[r²SCAN] orthorhombic FeKBO3 (P212121, orthorhombic): maximum local spin moment = 3.610 Bohr magnetons
[GGA-PBEsol] W2Mo2S7Se, sheet, +1% biaxial strain in its plane: electron effective mass = 0.37 m_0
[GGA-PBEsol] WReS3Se, isolated sheet: ⟨dNN⟩ = 2.404 Å, distance between the outermost atomic planes = 3.319 Å, lattice parameter along the a axis = 3.120 Å, b lattice parameter = 5.531 Å, ⟨d⟩ from the Re site to its 6 NNs = 2.431 Å
[r2SCAN+D3(BJ)] rhombohedral ordered Zr0.8Hf0.2O2 (R-3m, rhombohedral), external pressure of 4 GPa: theoretical Eg = 4.0 eV
[HSE06@PBE] ordered In0.5Ga0.5Se, isolated sheet, strained +1% along both in-plane axes: valence band maximum below the vacuum level = 6.2 eV
[GGA-PBE] rhombohedral ordered Sn0.8Ge0.2S0.2Te0.8 (R3m, rhombohedral), +1% (11-20) biaxial strain: strain along the (11-20) plane normal = -0.606 %
[GGA-PBE] tetragonal Tb5FeSb9 (terbium iron antimonide) (P4/n, tetragonal) (remark: 4f levels left out): theoretical band gap on the k-point mesh, which may exceed the true gap (0 if below 0.1 eV) = 0.00 eV
[r2SCAN+D3(BJ)] monoclinic Ag2CO3 (C2/c, monoclinic) (remark: doubtful): harmonic average of the effective mass of holes over crystal directions = 2.619 m_0